First-principles data

## MgZn2-type ZrTc₂
DFT (r2SCAN) results
ρa(300 K): 94 uOhm cm
ρc(300 K): 81 uOhm cm

## spinel cadmium ferrite
r²SCAN+U results
pressure dependence ∂νi/∂P of the highest-frequency vibration: 5.2 cm-1/GPa
Grüneisen parameter of the highest-frequency mode: 1.33
min. Grüneisen γ (modes ≥ 50 cm-1): -0.3
K: 170 GPa